Calculated properties

* K2BrCl [P4/mmm], neutral lithium interstitial defect, supercell of 32 atoms: HSE06 computed maximum gap around the Fermi energy 5.603 eV, computed HOMO-LUMO energy gap ΔEHL 0.000 eV, highest spin moment of any atom 0.005 μ_B